r2SCAN-D4/SMD//B3LYP-D4 with no outer waters gives the aqueous conversion of [NbOF3(OH)(H2O)]⁻ (distorted octahedral, singlet) to [NbOF3(OH)]⁻ (square pyramidal, singlet) (water gained or lost referenced to the liquid) (remark: not checked against measurements) a standard free energy change ΔG° at 25 °C of 8.6 kJ mol⁻¹.
DFT-PBEsol gives Ta/N co-substituted tetragonal HfO2 of space group P42/nmc, with Ta on 12.5% of cation sites and N on 6.25% of anion sites (unstressed, disorder represented by a single Hf28Ta4O60N4 quasirandom cell) (remark: the same calculation in r2SCAN+rVV10 missed its lab check; the tetragonal cell is distorted, and is tetragonal only on average) an energy referenced to the polar Pca21 structure of 59.2 meV per formula unit.
transition-state theory on RPBE//r2SCAN+rVV10 predicts that the etch step *CuF + *F → CuF2(g) (the Cu is an adatom, and takes F from the terrace) on Cu(111) with 1.1×10¹⁴ F/cm² on its terrace (lateral cell area of 0.88 nm²) (remark: not checked against measurements; a higher saddle may lie on the way; the products lie above the transition state) has a log10(k/s⁻¹) for barrier crossing at 25 °C of 9.3, a log10(k/s⁻¹) for barrier crossing at 250 °C of 10.9 and a log10(k/s⁻¹) for barrier crossing at 600 °C of 11.7.
DFT-r2SCAN gives Pt (platinum) (Fm-3m, cubic) (remark: run without spin, though r2SCAN would give the crystal moments) a clamped-ion B under isotropic strain of 271 GPa.
r2SCAN+rVV10 predicts that a Pca2_1 Hf0.5Zr0.5O2 (001) slab in vacuum (6 cation layers) (polar c axis, alternating Hf and Zr planes, 2 O per 26 Å² cell on each surface replaced by 2 F apiece, surfaces labeled by the as-cut polarization) (remark: not checked against measurements; the film left that phase as it relaxed, and what it became depends on the search) has a cation layer 1 effective coordination number (layers numbered from the +P face) of 6.9, a cation layer 2 effective coordination number (layers numbered from the +P face) of 6.7, a cation layer 3 effective coordination number (layers numbered from the +P face) of 6.7, a cation layer 4 effective coordination number (layers numbered from the +P face) of 6.7, a cation layer 5 effective coordination number (layers numbered from the +P face) of 6.7 and a cation layer 6 effective coordination number (layers numbered from the +P face) of 6.9.
r2SCAN+rVV10 predicts that AlCl3 adsorbed on Si0.5Ge0.5(100)-(2×1), with one Cl on each dimer atom (coverage 0.82 per nm², intact) (remark: one random arrangement of the alloy) has a surface deformation energy of 0.33 eV, a ΔE_def of the adsorbate of 0.26 eV, an adsorbate-surface interaction energy relative to the deformed fragments of -1.21 eV, a dispersion component of the adsorption energy from the nonlocal correlation functional of -0.34 eV, a ΔE_ZPE on adsorption of 0.02 eV and a highest harmonic vibrational frequency of the adsorbate of 588 cm⁻¹.
RPBE gives Ag self-diffusion along the Σ17 (410)[001] symmetric tilt grain boundary in fcc Ag (remark: the same calculation in r2SCAN missed its lab check) an Em of the Ag vacancy along [001] of 0.19 eV, an Em of the Ag vacancy along [1-40] of 0.35 eV and an Ag SIA migration energy along [001] of 0.05 eV.
DFT-HSE06 gives Vac_N-mediated P_N diffusion in c-boron nitride (path: the lowest for long-range travel, charge +1) (remark: not checked against measurements) a migration energy of 7.29 eV, a volume of migration, defined as +∂Em/∂p of 3.5 Å3, a strain derivative of the migration barrier for biaxial strain in the (001) plane (tensile positive), minimum over orientations of -380 meV/%, a strain derivative of the migration barrier for biaxial strain in the (001) plane (tensile positive), maximum over orientations of 253 meV/%, a minimum strain derivative of the migration barrier over orientations, uniaxial stress along [110] (tensile strain positive) of -253 meV/% and a maximum strain derivative of the migration barrier over orientations, uniaxial stress along [110] (tensile strain positive) of 167 meV/%.
r2SCAN+rVV10 predicts that the reaction NH3(g) → NH2* + H* (dissociative adsorption) at two top atoms that surface each other across a trough (bare Si and bare Si) on H-terminated Si(110) except at the reaction site (1.25 nm² slab cell) (remark: not checked against measurements) has an adsorption energy before reaction (negative if bound) of -1.61 eV and a ΔE_rxn from the separated reactants to the product of -2.48 eV.
r2SCAN+rVV10 predicts that anatase TiO2(001) with 4.7 terminal OH nm⁻², after F substitution of 4.7 OH nm⁻² (lateral cell area of 1.28 nm²) has a number of broken back bonds per cell of 0.0.
PBE0-D3(BJ)//ωB97X-D3(BJ) gives the gas-phase dissociative electron attachment e⁻ + ZrCp(NMe2)2 → ZrCp(NMe2) + NMe2⁻ (remark: not checked against measurements) a minimum energy thermochemically required for the reaction at 0 K of 3.28 eV.
transition-state theory on PBE0-D3(BJ) predicts that the gas-phase reaction AsCl3 + HF → AsFCl2 + HCl (remark: not checked against measurements; the barrier from the reactants' complex may be much higher) has a log10 of the rate per molecule in s⁻¹ at a co-reactant partial pressure of 100 Pa and 200 °C of -7.5, a log10 of the rate per molecule in s⁻¹ at a co-reactant partial pressure of 100 Pa and 300 °C of -5.6 and a log10 of the rate per molecule in s⁻¹ at a co-reactant partial pressure of 100 Pa and 400 °C of -4.3.
optB88-vdW on rev-vdW-DF2 geometries gives an ordered monolayer of the carboxylic acid C7H6O2 (R-COOH → RCOO* + H*, R = phenyl, H* on a surface anion) on clean monoclinic HfO2(-111) (molecules packed at 4.58 per nm², 2 to a cell) (remark: this kind of calculation missed its lab check; such changes were mostly too negative) a vacuum level shift ΔE_vac on coating, excluding band bending of -2.06 eV.
HSE06 on r2SCAN geometries gives an O atom (bonded to 1 In and 3 Zn; 2.83 Å from the defect) at an O vacancy (charge 0; the missing O was bonded to 1 In and 3 Zn; nearest metals Zn at 1.5 Å, Zn at 1.7 Å, In at 1.9 Å, Zn at 2.5 Å and Zn at 3.6 Å) in amorphous In-Ga-Zn oxide (In:Ga:Zn = 1:1:4) (remark: such values missed their lab check; a learned potential made the glass) a C_Q(¹⁷O) of 0.51 MHz.
PBEsol + defect scattering theory gives C at the Si position (C_Si) in RhSi (rhodium monosilicide) (Pnma, orthorhombic) (remark: not checked against measurements; only the initial slope, as a whole at.% may add far less) a Tr(Δρ0)/(3c) (c → 0) of 66.7 μΩ cm per at.%.
LDA on r2SCAN+rVV10 geometries predicts that a Pca2_1 ZrO2 (001) slab in vacuum (4 cation layers) (polar axis [001], clean surfaces, cell relaxed in plane, unrelaxed areas, surfaces named by the polarization before relaxation) (remark: not checked against measurements; the film left that phase as it relaxed, and what it became depends on the search) has a surface excess energy per unit area relative to the parent crystal, averaged over both sides of 1.098 J m-2, a relative energy with the bulk monoclinic (P21/c) phase set to zero of 497.2 meV per cation and a ΔE_vac (P+ surface minus P− surface) of 0.00 eV.
DFT-r2SCAN predicts that an O atom (bonded to 2 In and 1 Zn at 1.88 to 2.15 Å) in amorphous In-Ga-Zn-O (In:Ga:Zn = 2:1:2) (quenched, defect-free, sample ID 1) (remark: such values missed their lab check; a learned potential made the glass) has a C_Q(¹⁷O) of 5.72 MHz and a η (EFG) of 0.48.
optB88-vdW//rev-vdW-DF2 gives loss of a C atom from CH2C* to the Ru(10-11) surface, leaving CH2* + C* (remark: the same calculation in rev-vdW-DF2 missed its lab check) an activation energy from the adsorbed reactant of 1.19 eV.
ωB97M-V/SMD//B3LYP-D4 gives the aqueous cleavage of the Si-O bond of Si(OSi(OH)3)2(OH)-OSi(OH)3 (a cluster model of SiO2) by HF (microsolvated by 3 extra waters, 1 mol/L etchant, associative route) (remark: this method missed its lab check) a ΔG‡(25 °C, largest rise from reactants or any earlier minimum) of 61.1 kJ mol⁻¹, a log10 k (Eyring, per bond, k in s⁻¹, 25 °C, 1 M etchant) of 2.1 and a log_10 of the per-bond second-order Eyring rate constant (M⁻¹ s⁻¹) at 25 °C in the dilute limit of 2.1.
r2SCAN+rVV10//rev-vdW-DF2 gives AlH(CH3)Cl(ads) on Al3Sc(111) with Al/Sc termination (remark: the same calculation in rev-vdW-DF2 missed its lab check on binding energies; some starts fell apart, so it may be short-lived) a ΔG_ads (harmonic approximation, 200 °C, 10 Pa) of -0.56 eV, a ΔG_ads (harmonic approximation, 300 °C, 10 Pa) of -0.29 eV and a ΔG_ads (harmonic approximation, 400 °C, 10 Pa) of -0.03 eV.
r2SCAN+rVV10 predicts that the removal of one surface atom as GeI2(g) on Ge(111), with one H on each top Ge atom, after replacing 2.4 H per nm² by I (1.25 nm² cell) (remark: not checked against measurements; an upper bound) has an energy of removal at the most favourable site found, using surface ligands where any are needed of 5.38 eV.
r2SCAN+rVV10 with HSE06 band edges predicts that W on Mo's site in 3R-MoS2 (R3m) (with the pure elements as reservoirs) (remark: not checked against measurements) has a formation energy for EF in the middle of the band gap of 0.21 eV and a thermodynamically stable charge state at EF = E_VBM + Eg/2 of 0.00 e.
ωB97M-V/SMD//B3LYP-D4 with 12 explicit outer waters predicts that the dication [Al(NO2)(H2O)5]²⁺ in water (octahedral, singlet, ligand bound by 1 O; ligand, in any protonation state: nitrite) has a total outer-water charge (IAO) of 0.77 e.
ωB97M-V/C-PCM//B3LYP-D4 predicts that the Ge–H bond-breaking reaction between the OH⁻ anion and the Ge model cluster GeH(GeH3)2-H with water as solvent (extra explicit H2O: 4, etchant: 1 mol/L, pathway: direct, no adduct) (remark: this method missed its lab check) has a Gibbs free energy of the reactant complex relative to the separated reactants at 25 °C of 40.7 kJ mol⁻¹, a relative free energy of the post-cleavage intermediate carrying a new group on its center (25 °C, sum of isolated reactants set to zero) of 120.4 kJ mol⁻¹, a free energy of the hydrogen-transfer transition state TS2 with respect to the isolated reactants at 25 °C of 126.6 kJ mol⁻¹ and a G(product complex) − G(separated reactants) at 25 °C of 24.7 kJ mol⁻¹.